Calculated properties

RPBE ΔSCF on r2SCAN+rVV10 geometries run on clean Co(0001), C atom (in C2H5; bonded to 2 H and C, and to 3 Co of the surface) of reacted GaEt3 (split into C4H10Ga (on Co) and C2H5 (on Co)), coverage 1.19 per nm² (remark: its lab check passed, but had no case like this; other products may be lower) finished: C 1s core-level binding energy relative to EF (calibrated against one experimental peak) = 284.03 eV